{"formula": "amorphous HfO2 with 6.7 OH per nm²", "case": "reaction O-H* + SiCl4 → O-SiCl3* + HCl, 1.19 nm² cell, gas at 10 Pa", "xc": "transition-state theory on optB88-vdW//r2SCAN+rVV10", "remark": "not checked against measurements; one patch of a glass that a learned potential made", "Arrhenius desorption energy E_des of the gaseous product, T = 250 °C [eV]": 0.25, "log10 k in s⁻¹ for the product desorption step at 250 °C": 12.5}
{"formula": "amorphous MoO3 with 4.1 OH per nm² (a model of molybdenum's native oxide), carrying the product of Ru(dmbd)(CO)3 → Ru(dmbd)(CO)2* + CO", "case": "reaction Ru(dmbd)(CO)2* + H2 → RuH(dmbd)(CO)2* + H* (with that H on an atom that held the fragment), surface cell area 1.46 nm²", "xc": "optB88-vdW//r2SCAN+rVV10", "remark": "not checked against measurements; a structure isn't fully relaxed; from a constrained structure, not a true saddle; its electronic state is in doubt; one patch of a glass that a learned potential made; the precursor's own reaction is doubtful; the reference surface relaxed to a lower form", "transition-state energy relative to the separated reactants [eV]": 0.72}
{"formula": "bare TiN(100)", "case": "reaction MoCl5 → MoCl4* + Cl* at a full inhibitor layer of octylphosphonic acid (bound by OctPO3H2 → PC8H18O3* + ½ H2; 5.0 per nm²), 1.78 nm² cell", "xc": "rev-vdW-DF2//r2SCAN+rVV10", "remark": "not checked against measurements; an unconfirmed saddle", "transition-state energy relative to the separated reactants [eV]": 0.44, "ΔE‡ shift of the TS level by the inhibitor (inhibited − uninhibited, best site on each) [eV]": 5.27}
{"formula": "clean copper (111) surface", "case": "reaction [C4H3S]* + Ru(tmm)(CO)3 → [C4H3S]Ru(tmm)(CO)2* + CO (Ru(tmm)(CO)3 = tricarbonyl(trimethylenemethane)ruthenium) at a full inhibitor layer of thiophene (bound by thiophene → C4H3S* + ½ H2; 4.7 per nm²), 10 Pa gas pressure, 1.48 nm² cell", "xc": "transition-state theory on rev-vdW-DF2//r2SCAN+rVV10", "remark": "not checked against measurements; a higher saddle may lie on the way; from a constrained structure, not a true saddle; other bonds change too; the constraint may raise the top; with estimated vibrations", "Arrhenius activation energy of the surface reaction starting from the adsorbed state at 250 °C [eV]": 2.25, "log10 of the first-order rate constant for reaction of the adsorbed species, in s⁻¹, at 250 °C": -9.1, "log10 of the reactive sticking probability at 250 °C": -23.4}
{"formula": "non-crystalline InGaZnO4 with 6.9 surface OH groups per square nanometer", "case": "bis(cyclopentadienyl)ruthenium adsorbed, 10 Pa gas pressure, 1.16 nm² cell", "xc": "transition-state theory on ωB97M-V//r2SCAN+rVV10", "remark": "not checked against measurements; one patch of a glass that a learned potential made; the slab has a lower form", "log10 θ_mol,eq (fractional, non-reactive) at 250 °C": -3.6}
{"formula": "non-crystalline SiO2 with 4.1 surface OH groups per square nanometer", "case": "reaction O-[C10H23Si]* + HfCl4 → O-HfCl3* + [C10H23Si]Cl at a full inhibitor layer of (dimethylamino)dimethyl(octyl)silane (bound by SiMe2(nOct)(NMe2) + H* → SiC10H23* + C2H7N; 2.8 per nm²), surface cell area 1.45 nm²", "xc": "HSE06-D3(BJ)//r2SCAN+rVV10", "remark": "not checked against measurements; an unconfirmed saddle; one patch of a glass that a learned potential made; the slab has a lower form", "transition-state energy relative to the separated reactants [eV]": 1.62, "barrier height measured from the adsorbed state [eV]": 2.41}
{"formula": "amorphous Si3N4 with 4.3 NH2 and 4.3 NH per nm², carrying the product of N-H* + CoCp2 → N-Co(C5H5)* + CpH", "case": "H2 adsorbed, surface cell area 1.16 nm²", "xc": "r2SCAN+rVV10", "remark": "not checked against measurements; a bond of the adsorbed molecule is much longer than in the gas; includes a rearrangement of the surface; one patch of a glass that a learned potential made; the precursor's own reaction is doubtful; the reference surface relaxed to a lower form; the slab has a lower form", "molecular adsorption energy, E(surface + molecule) − E(surface) − E(molecule) [eV]": -0.39}
{"formula": "a-Al2O3 with 7.2 F/nm²", "case": "tricarbonyl(trimethylenemethane)ruthenium adsorbed on a full inhibitor layer of aniline (bound by aniline → aniline*; 0.9 per nm²), 10 Pa gas pressure, 1.11 nm² cell", "xc": "transition-state theory on HSE06-D3(BJ)//r2SCAN+rVV10", "remark": "not checked against measurements; one patch of a glass that a learned potential made; the slab has a lower form; with estimated vibrations", "log10 θ_mol,eq (fractional, non-reactive) at 250 °C": -7.4}
{"formula": "bare W(110)", "case": "SiH3(NSi2H6) adsorbed on a full inhibitor layer of aniline (bound by aniline → C6H6N* + ½ H2; 2.7 per nm²), less one molecule per cell,, 1.48 nm² cell", "xc": "transition-state theory on optB88-vdW//r2SCAN+rVV10", "remark": "not checked against measurements; with estimated vibrations", "Arrhenius E_a for molecular desorption at 250 °C [eV]": 3.10, "log10[k_des,mol (s⁻¹)] at 150 °C": -15.4, "log10[k_des,mol (s⁻¹)] at 250 °C": -8.3, "log10[k_des,mol (s⁻¹)] at 350 °C": -3.5}
{"formula": "clean ruthenium (0001) surface", "case": "reaction [C8H20NSi]* + HfCp(NMe2)3 → NMe2* + [C8H20NSi]Hf(C5H5)(NMe2)2* (HfCp(NMe2)3 = (cyclopentadienyl)tris(dimethylamido)hafnium) at a full inhibitor layer of butyl(dimethylamino)dimethylsilane (bound by SiMe2(nBu)(NMe2) → SiC8H20N* + ½ H2; 1.9 per nm²), surface cell area 1.57 nm²", "xc": "rev-vdW-DF2//r2SCAN+rVV10", "remark": "not checked against measurements; from a constrained structure, not a true saddle", "transition-state energy relative to the separated reactants [eV]": 2.37, "barrier height measured from the adsorbed state [eV]": 3.05}
{"formula": "bare Ru(0001) versus amorphous Ta2O5 with 4.7 OH per nm²", "case": "initial uptake of tris(acetylacetonato)ruthenium with no inhibitor, precursor at 10 Pa", "xc": "transition-state theory on rev-vdW-DF2//r2SCAN+rVV10 (no better than guessing on published processes)", "remark": "this method missed its lab check on sticking probabilities; first steps on ideal surfaces, not a film's selectivity; one patch of a glass that a learned potential made; the slab has a lower form; this approach missed its lab check on selectivity; uptake on Ru(0001) may be too high", "log10 of the uptake rate ratio of Ru(0001) to Ta2O5 at 250 °C": 8.5, "log10 of the uptake rate ratio of Ru(0001) to Ta2O5 at 350 °C": 8.5}
{"formula": "clean molybdenum (110) surface", "case": "reaction [C4H9S]* + Ta(NtBu)(NMe2)3 → NMe2* + [C4H9S]Ta(NtBu)(NMe2)2 (Ta(NtBu)(NMe2)3 = (tert-butylimido)tris(dimethylamido)tantalum) at a full inhibitor layer of butanethiol (bound by BuSH → C4H9S* + ½ H2; 5.9 per nm²), less one molecule per cell,, 10 Pa gas pressure, 1.54 nm² cell", "xc": "transition-state theory on r2SCAN+rVV10", "remark": "not checked against measurements; a structure isn't fully relaxed; a surface atom is drawn up, over an unknown barrier; from a constrained structure, not a true saddle; its electronic state is in doubt; with estimated vibrations", "log10(A / s⁻¹) for the reaction from the adsorbed state at 250 °C": 9.7, "log10 of the first-order rate constant for reaction of the adsorbed species, in s⁻¹, at 250 °C": -52.7}